DFT results

## CsTaAs2O8 (space group C2/m), +1% (010) biaxial strain
DFT (LDA) results
theoretical lowest direct bandgap: 3.366 eV